Calculated properties

Cd3ZnSTe3 (space group P3m1) | DFT (PBEsol) (remark: doubtful: the gap is so narrow that the bands may be inverted) | average electron effective mass 0.06 m0
BeZn2S3 (space group Imm2) | DFT (PBEsol) | average electron effective mass 0.22 m0
triclinic Ge2AsPSe2 (space group #2) | DFT-LDA (remark: doubtful: the gap is so narrow that the bands may be inverted) | average electron effective mass 0.14 m0
SrCaMgAsSb (space group Cmc21) | DFT (PBEsol) | average electron effective mass 0.28 m0